{"formula": "gaseous Sc(acnac)3", "case": "acnac: 4-methylamino-3-penten-2-onato", "xc": "PBE0-D3(BJ)", "minimum Sc-N distance from the central atom to a ligand [angstrom]": 2.229, "r_max(Sc–N), central atom to ligand [angstrom]": 2.257, "minimum Sc-O distance from the central atom to a ligand [angstrom]": 2.045, "r_max(Sc–O), central atom to ligand [angstrom]": 2.075, "IAO partial charge of the central Sc atom [e]": 1.41, "QTAIM atomic charge q(Sc) at the central atom [e]": 2.16}
{"formula": "gaseous SiF2BrI", "case": "name: bromodifluoroiodosilane", "xc": "ωB97X-D3(BJ)", "r(Si-F) (center to ligand) [angstrom]": 1.580, "internuclear separation R(Si–Br) [angstrom]": 2.172, "internuclear separation R(Si–I) [angstrom]": 2.376, "∠Br–Si–F [degrees]": 109, "∠Br–Si–I [degrees]": 112, "∠F–Si–F [degrees]": 107}
{"formula": "Cu (copper)", "sg": "Fm-3m, No. 225", "case": "cadmium at a substitutional copper site at the extrinsic stacking fault on the (111) plane", "xc": "r²SCAN", "remark": "this method missed its lab check", "change in fault energy per 1% of sites, estimated for a dilute random solid solution [mJ/m²]": -2.5}
{"formula": "gas-phase oxidative addition Ir(MeCp) + CH3OH → IrH(CH3O)(MeCp)", "xc": "ωB97X-D3(BJ)", "activation entropy ΔS‡ at 298 K and 1 bar for the singlet pathway from isolated reactants [J/(mol K)]": -179.2, "ZPE contribution to ΔH‡ relative to the separated reactants on the singlet surface [kJ/mol]": -4.8}
{"formula": "amorphous In-Zn oxide (In:Zn = 1:2)", "case": "O atom (bonded to 2 In and 2 Zn; 3.31 Å from the defect) at interstitial H (charge -1; as a hydroxyl; nearest metals In at 2.6 Å, Zn at 2.7 Å, In at 2.8 Å, Zn at 2.8 Å and Zn at 2.9 Å)", "xc": "HSE06 on r2SCAN geometries", "remark": "such values missed their lab check; a learned potential made the glass; metals trap two of the electrons, and in HSE06 such forms are almost never as stable as charge +1; includes a lasting rearrangement of the glass", "¹⁷O C_Q [MHz]": -1.98}
{"formula": "Al8Mo3", "sg": "C2/m", "case": "randomly placed Al atoms on Mo sites, 6.1 per 100 lattice sites, or 22% of the Mo sites", "xc": "GGA-PBEsol", "root-mean-square displacement of atoms from their ideal lattice positions [angstrom]": 0.15, "largest principal strain against the perfect crystal at equal volume (in any cell, uncertain by up to 2 points) [%]": 2.3}
{"formula": "Si(111) with one Cl on each top Si atom", "case": "etch step (*Si)3SiCl + Cl(g) → (*Si)2SiCl2 + *Si• (Cl• breaking the Si-Si back bond), 1.15 nm² slab cell", "xc": "r2SCAN+rVV10", "remark": "this method missed its lab check on barriers; its electronic state is in doubt; semilocal DFT tends to lower or remove radicals' barriers; the etchant has already bound at the start; the saddle may be that of another motion; without the halogen atom's spin-orbit coupling", "transition-state energy vs. reactants at infinite separation [eV]": -0.27}
{"formula": "the gas-phase dissociation Ru(allyl)Br(CO)⁻ → Ru(allyl)Br⁻ + CO", "xc": "ωB97M-V//ωB97X-D3(BJ)", "remark": "not checked against measurements; far from the other functionals", "0 K dissociation energy [eV]": 1.80}
{"formula": "Ti(HI)N adsorbed on N/Ti-terminated TiN(100)", "xc": "rev-vdW-DF2", "remark": "this method missed its lab check", "E_f (vs. Ti(s), HI(g), NH3(g), H2(g)) [eV]": 0.27}
{"formula": "α-quartz SiO2", "sg": "P3221", "case": "Fe on Si's site, charge -2, spin 2, about C2 symmetry, nucleus: O with 1 Si at 1.55 Å and 1 Fe at 1.95 Å, 1.95 Å from the atom with the most spin, mean of 2 alike", "xc": "DD-PBE0 on HSE06 geometries", "¹⁷O isotropic hyperfine coupling constant [MHz]": -9.19, "anisotropic part b of the ¹⁷O hyperfine interaction (A∥ = a_iso + 2b) [MHz]": -1.17, "¹⁷O quadrupole coupling constant [MHz]": -2.77, "net unpaired spin inside the atomic Voronoi polyhedron [electrons]": 0.053}
{"formula": "alpha-Al2O3", "sg": "R-3c", "case": "Zr on Al's site, charge 0, spin 1/2, about C1 symmetry, nucleus: O with 3 Al at 1.80 to 1.95 Å and 1 Zr at 2.07 Å, 2.07 Å from the atom with the most spin", "xc": "DD-PBE0 on HSE06 geometries", "¹⁷O isotropic hyperfine coupling constant [MHz]": -1.39, "anisotropic part b of the ¹⁷O hyperfine interaction (A∥ = a_iso + 2b) [MHz]": -6.27, "¹⁷O quadrupole coupling constant [MHz]": 2.31, "net unpaired spin inside the atomic Voronoi polyhedron [electrons]": 0.067}
{"formula": "fluorine-assisted abstraction HCOOH* + F* → HCOO* + HF* on Mo(110) precovered with 7.1 F per nm²", "case": "slab cell with a surface area of 1.12 nm²", "xc": "rev-vdW-DF2", "remark": "not checked against measurements; the layer rearranges into a higher form than its reference, and a lower one may exist; an adsorbed state may be short-lived", "surface reaction energy ΔE, each adsorbate in its own cell [eV]": 0.30}
{"formula": "the reaction HCN* → CN* + H* on Al/Ir-terminated IrAl(110)", "xc": "rev-vdW-DF2", "C–H distance in the transition state, breaking bond [angstrom]": 1.20, "magnitude of the imaginary frequency at the transition state in the rigid-slab approximation [cm-1]": 489, "net adsorbate charge at the transition state from Bader analysis [e]": -0.67, "ΔZPE‡ (forward) [eV]": -0.10}
{"formula": "MgCl2 (10-14) surface", "case": "top Mg atom (originally bonded to 5 Cl) carrying 1 PMe3, 1.56 nm² slab cell", "xc": "r2SCAN+rVV10", "Bader net atomic charge (NAC) of Mg [e]": 1.72, "total ligand charge by Bader partitioning [e]": 0.04, "outward movement of the Mg atom [angstrom]": 0.32, "d_min(Mg–surface) [angstrom]": 2.44, "number of bonds still linking the Mg atom to the surface": 5}
{"formula": "gaseous SiH3(NCO)", "case": "name: (isocyanato)silane", "xc": "ωB97X-D3(BJ)", "r(Si-H) (center to ligand) [angstrom]": 1.478, "internuclear separation R(Si–N) [angstrom]": 1.713, "∠H–Si–H [degrees]": 110, "smallest angle between Si–H and Si–N bonds at the same Si atom [degrees]": 108, "largest H–Si–N bond angle [degrees]": 109}
{"formula": "B-doped Rh(100) (one substitutional dopant, site 3.7 Å below the surface)", "case": "B does not stay on-site when relaxed", "xc": "rev-vdW-DF2", "B height above the topmost atoms of the clean surface [angstrom]": -3.73, "deviation of the boron atom from the regular lattice position [angstrom]": 1.22, "shortest d(B–Rh) [angstrom]": 2.05, "net charge on boron (Bader partitioning) [e]": 0.29, "maximum displacement of the host atoms [angstrom]": 0.06}
{"formula": "a-InGaZnO4 (low density, 5.24 g/cc)", "case": "Zn atom (neighbours O at 1.86, 2.06 and 2.08 Å; H at 1.59 Å; nearest metal In at 2.96 Å; 1.59 Å from the defect) at interstitial H (charge -1; as H on metal; nearest metals Zn at 1.6 Å, Zn at 1.7 Å, In at 3.3 Å, Zn at 3.4 Å and Zn at 3.4 Å)", "xc": "r²SCAN", "remark": "not checked against measurements; a learned potential made the glass; usually not the lowest form at this charge; without the cell's charged background, about 0.2 eV higher per unit of positive charge; with the core hole its sign may differ", "initial-state zinc 1s core-electron binding energy minus its mean value in the film without defects [eV]": 0.36, "initial-state zinc 1s core-electron binding energy minus that of the same atom without the defect [eV]": 0.03}
{"formula": "InP (F-43m) with Se on 1.56% of the P sites (3.1×10²⁰ cm⁻³)", "case": "periodic array of neutral dopants, at the undoped r2SCAN+rVV10 lattice, no spin-orbit coupling", "xc": "r²SCAN", "remark": "the same calculation in HSE06 missed its lab check", "shift of the absorption onset to higher energy on filling the rigid bands of the undoped host with as many electrons [eV]": 0.893, "electron optical mass (pristine host, rigid-band model, same carrier concentration) [mₑ]": 0.258, "ħω_p (unscreened, undoped host in the RBA, equal electron density) [eV]": 1.28}
{"formula": "the aqueous cleavage of the Si-Si bond of SiF3-SiH3 (a cluster model of silicon) by HF", "case": "3 further explicit waters, etchant at 1 mol/L, associative path", "xc": "ωB97M-V/C-PCM//B3LYP-D4", "remark": "this method missed its lab check", "Gibbs free energy of association of the separated reactants into the reactant complex at 25 °C [kJ/mol]": 23.2, "free energy of activation from the separated reactants to the first transition state at 25 °C (Si–F bond formation with 2 hydrogen transfers) [kJ/mol]": 37.6, "G_rel of the intermediate (adduct, 25 °C, separated reactants as reference) [kJ/mol]": 23.5, "Gibbs energy of the second transition state relative to the separated reactants (Si-O forms, Si-Si breaks and H transfer, 25 °C) [kJ/mol]": 114.2, "Gibbs energy ΔG of the post-reactive complex relative to the reactants at infinite separation (25 °C) [kJ/mol]": -89.7}
{"formula": "hydroxylated monoclinic HfO2(-111) with 2.3 terminal and 2.3 bridging OH/nm²", "case": "reaction O-Hf(NEt2)3* + H2O → O-Hf(NEt2)2(OH)* + HNEt2 (co-reactant's ligand exchange; following O-H* + Hf(NEt2)4 → O-Hf(NEt2)3* + HNEt2; the grafted Hf is bonded to two O of the surface), in-plane supercell area 1.31 nm²", "xc": "ωB97M-V//r2SCAN+rVV10", "remark": "not checked against measurements; includes a rearrangement after desorption", "E_des of the gaseous product [eV]": -0.72}
{"formula": "CHCHO* fragmentation step giving HCO* + CH* on an Ru(0001) slab", "xc": "optB88-vdW//rev-vdW-DF2", "remark": "the same calculation in rev-vdW-DF2 missed its lab check", "activation energy (E_a) relative to the adsorbed reactant state [eV]": 0.52}
{"formula": "hydrogen-terminated Ge(001)-2×1 surface", "case": "neutral Ga atom on Ge's site, in-plane supercell area 1.28 nm²", "xc": "HSE06-D3(BJ)//r2SCAN+rVV10", "remark": "r2SCAN+rVV10 missed its lab check", "energy change on moving the atom from the ninth layer to the top layer [eV]": 0.22, "energy of the atom in the second layer relative to the ninth layer [eV]": 0.15, "energy of the atom in the third layer between the dimer rows relative to the ninth layer [eV]": -0.12, "segregation energy from layer 9 to layer 3 (beneath a dimer row), negative if favorable [eV]": 0.29, "segregation energy from the ninth to the fourth atomic layer (between the dimer rows), negative if favourable [eV]": -0.03, "segregation energy from the ninth to the fourth atomic layer (under a dimer row), negative if favourable [eV]": 0.19}
{"formula": "amorphous In-Ga-Zn oxide (In:Ga:Zn = 10:1:1)", "case": "In atom (bonded to 6 O at 2.14 to 2.36 Å), defect-free, quenched sample 2", "xc": "r²SCAN", "remark": "such values missed their lab check, which had only other elements; a learned potential made the glass", "nuclear quadrupole interaction constant C_Q(¹¹⁵In) [MHz]": 181, "asymmetry parameter of the nuclear quadrupole interaction": 0.72}
{"formula": "SiClI adsorbed on δ-Ni2Si(100) (b < a < c setting) with Ni termination", "xc": "r2SCAN+rVV10//rev-vdW-DF2", "remark": "the same calculation in rev-vdW-DF2 missed its lab check; an adsorbate has partly split", "formation energy relative to HCl(g), SiH4(g), HI(g) and H2(g) [eV]": -3.71}